formula; space group; case; observed; functional; remark; electron band mass [m₀]
layered LiCrO2; R-3m; uniaxially strained by -1.6% along [0001]; -; r2SCAN meta-GGA; not the ground state; 1.17
wurtzite GaP; -; +4.5% shear deformation between [1-100] and [0001]; unstrained GaP (F-43m): electron mass = 0.254 m_e; r2SCAN meta-GGA; -; 0.30
BaSr2CaS4; Cmmm; under biaxial strain of -3% in the (001) plane; -; HSE06 hybrid DFT; doubtful; 0.41
Ga2Al5P7; R3m; uniaxially strained by +1% along [11-20]; -; r2SCAN meta-GGA; -; 0.35
SrLaInO4; I4mm; -; -; HSE06 hybrid DFT; -; 0.61
Na2H16SO12; P-1; -; -; DFT-LDA; -; 0.52
La3Al15Zr5O37; Cc; -; -; r2SCAN meta-GGA; doubtful: the cell isn't fully relaxed; 5.33
LaTiNO2; I2_12_12_1; under biaxial strain of +1% in the (001) plane; -; DFT (PBEsol); -; 0.99
SiO2; P212121; +2% biaxial strain in the (010) plane; SiO2 (amorphous): electron mass = 0.5 m_e (film, tunnelling effective mass, thermally grown thin oxide, Fowler-Nordheim tunnelling); BEEF-vdW; -; 0.56
CH8N4O4S; P-1; at p = 1 GPa; -; optB88-vdW; doubtful; 5.39
Zn4O3S; I-42m; uniaxially strained by -1.6% along [110]; -; DFT (PBEsol); -; 0.12
MgAgAlSe3; Cm; uniaxially strained by -3% along [010]; -; HSE06 hybrid DFT; -; 0.18
NiO; R-3m; -; -; PBEsol+SOC; doubtful; 0.90
Sr3Ga3Ge2TaO14; P321; -; -; SCAN; -; 0.44
CdBe7S5Se3; P3m1; -; -; DFT (PBEsol); -; 0.50
Be3HgS4; P-43m; -; -; PBEsol+D3(BJ); -; 0.21